At the hybrid DFT (HSE06) level, interstitial O near the a-ZrO2/a-Al2O3 interface (host: amorphous Al2O3, depth from interface 1: 1.5 Å, coordination at charge +2: 1 Al + 3 Zr, at charge -2: 3 Al + 1 Zr) (remark: one site in one model; this method missed its lab check) shows an A_iso(17O) of the atom with the highest spin population, q = -1 of -56.3 MHz.
At the ωB97M-V/SMD//B3LYP-D4 level, the aqueous cleavage of the Si-O bond of Si(OH)3-OHf(OH)3 (a cluster model of a silicate of Hf) by H3PO4 (3 further explicit waters, etchant at 1 mol/L, associative path) (remark: this method missed its lab check; includes the metal's uptake of water; the metal may hold too few waters; forms with a further bridge, which can be much lower, were left out) shows a fourth transition-state free energy with respect to infinitely separated reactants (silicon–oxygen bond cleavage, 25 °C) of -2.7 kJ/mol.
At the PBEsol on HSE06 geometries level, a platinum dopant on a titanium site (PtTi) in rutile TiO2 (charge +1, spin 1/2, about C1 symmetry, nucleus: O with 3 Ti at 1.92 to 2.05 Å, 2.77 Å from the atom with the most spin) (remark: the sign means little, as η is near 1) shows a C_Q(¹⁷O) of 0.98 MHz.
At the DD-RSH-CAM level, a strontium dopant on a germanium site (SrGe) in triclinic ordered GeSe0.75S0.25 (P-1, No. 2) (ordered alloy, Wyckoff 2i, site coordination 1 S + 2 Se, d_avg = 2.53 Å) shows a distance between Sr and its nearest neighbor S in the 0 charge state of 2.97 Å and a displacement of Sr from the lattice site in charge state 0 of 0.53 Å.